Q: What does SevenNet-0+D3(BJ) (machine-learned potential) give for Sb substituting for Ge (3-fold site) in Hf2Ge3SiN8 in Cm (1 in 6)?
A: The substitution energy is 1.1 eV.

Task: estimate the SOGGA result for a titanium dopant on a vanadium site (Ti(V)) (site 2 of 2) in hexagonal Laves phase ZrV2 (site fraction 1/24) (remark: doubtful: it includes the strain energy of another functional's geometry).
Answer: substitution energy 0.4 eV

Task: estimate the HSE06 result for Cl substituting for O (5-fold site) in perovskite YTiO3 in Pnma (1 in 24) (remark: doubtful: it includes the strain energy of another functional's geometry).
Answer: substitution energy 5.4 eV

Q: What does r2SCAN+rVV10 give for a bismuth dopant on a platinum site (BiPt) (site 5 of 5) in ordered PtSe1.8Te0.2 in P1, #1 (site fraction 1/10)?
A: The substitution energy is 1.5 eV.

Task: estimate the r2SCAN+SOC result for Pb substituting for Al in In2AlBP4 in Amm2 (1 in 4) (remark: doubtful).
Answer: substitution energy 2.6 eV

Q: What does PBEsol give for a rhodium dopant on a germanium site (RhGe) (site 1 of 2) in Pt2Ge in P31m, #157 (site fraction 1/9)?
A: The substitution energy is 2.5 eV.

Q: What does rVV10 give for Si substituting for Bi in GeBi2Te4 in R-3m (1 in 8)?
A: The substitution energy is 1.2 eV.

Task: estimate the MACE-MPA-0 (machine-learned potential) result for a carbon dopant on a nitrogen site (CN) in Y4N3 in Pm-3m, #221 (site fraction 1/24).
Answer: substitution energy 2.8 eV

Task: estimate the r²SCAN result for a phosphorus dopant on a tellurium site (PTe) (next to 1 Pd, 2 Pt and 1 Se) in PtPdTe2Se2 in Pc, #7 (site fraction 1/8) (remark: doubtful: it includes the strain energy of another functional's geometry).
Answer: substitution energy 0.1 eV

Q: What does HSE06 give for a phosphorus dopant on a tellurium site (PTe) (site 3 of 4) in MgCd4SeTe4 in Cm, #8 (site fraction 1/12) (remark: doubtful: it includes the strain energy of another functional's geometry)?
A: The substitution energy is 2.4 eV.

Task: estimate the r²SCAN result for a titanium dopant on a niobium site (TiNb) in Nb4NiAs in P4/mcc, #124 (site fraction 1/16).
Answer: substitution energy -0.3 eV

Q: What does WC give for a scandium dopant on a calcium site (ScCa) (9-fold site) in Ca3Ni2Ga3 in P2_1/m, #11 (site fraction 1/12) (remark: doubtful: it includes the strain energy of another functional's geometry)?
A: The substitution energy is -0.2 eV.

Task: estimate the PET-MAD-S 1.6 (machine-learned potential) result for a gallium dopant on a germanium site (GaGe) in ordered Sn0.125Ge0.125Si0.75 in P3m1, #156 (site fraction 1/4).
Answer: substitution energy 0.2 eV

Q: What does PET-OMat-S (machine-learned potential) give for a silver dopant on a copper site (AgCu) (4-fold site) in MgCu5O8 in I-4m2, #119 (site fraction 1/10) (remark: not the ground state)?
A: The substitution energy is 1.3 eV.

Task: estimate the r²SCAN result for Zn substituting for Cu in Ba2CuO3 in Immm (1 in 5).
Answer: substitution energy -0.8 eV

Task: estimate the HSE06 result for a silicon dopant on a zinc site (SiZn) in chalcopyrite-type ZnSnP2 (site fraction 1/8) (remark: doubtful: it includes the strain energy of another functional's geometry).
Answer: substitution energy 2.4 eV

Q: What does PET-MAD-S 1.6 (machine-learned potential) give for F substituting for S (site 3 of 6) in HfTaSnS6 in P3m1 (1 in 24) (remark: doubtful: it includes the strain energy of another functional's geometry)?
A: The substitution energy is -2.2 eV.

Q: What does LDA give for an arsenic dopant on a sulfur site (AsS) (2-fold site) in Au5BiS4 in P-1, #2 (site fraction 1/12) (remark: doubtful: it includes the strain energy of another functional's geometry)?
A: The substitution energy is 1.0 eV.

Task: estimate the r²SCAN result for a lead dopant on a palladium site (PbPd) in cubic antiperovskite PdCu3N (site fraction 1/8).
Answer: substitution energy 2.3 eV

Q: What does r2SCAN+SOC give for a niobium dopant on a tin site (NbSn) in D019 Ti3Sn (site fraction 1/6)?
A: The substitution energy is 1.9 eV.

Task: estimate the PET-MAD-S 1.6 (machine-learned potential) result for Sn substituting for Ta in L12 TaCo3 in Pm-3m (1 in 8).
Answer: substitution energy 1.8 eV

Q: What does PBEsol give for a sulfur dopant on a selenium site (SSe) (site 2 of 5) in Cd5ZnSe5Te in P1, #1 (site fraction 1/10)?
A: The substitution energy is -0.1 eV.

Task: estimate the HSE06 result for a tin dopant on an indium site (SnIn) in Mg8Ag2In in Imm2, #44 (site fraction 1/4).
Answer: substitution energy -0.1 eV

Task: estimate the r2SCAN+SOC result for Ta substituting for Hf in HfNiCuIn in P-3m1 (1 in 8) (remark: doubtful: it includes the strain energy of another functional's geometry).
Answer: substitution energy 1.1 eV